Calculated properties

compound, symmetry, functional, result
HgTaSeS, "Pc, monoclinic", r2SCAN+rVV10, mass per unit volume 8.98 g/cm3; formation energy ΔEcp relative to the most competing phases 10 meV atom⁻¹; crystal binding energy relative to isolated atoms 4.52 eV/atom; total density of states (TDOS) at EF 0.26 per eV per atom
Be₂PH, "R3̄m, rhombohedral", r2SCAN, mass per unit volume 1.72 g/cm3; formation energy ΔEcp relative to the most competing phases 112 meV atom⁻¹; crystal binding energy relative to isolated atoms 3.46 eV/atom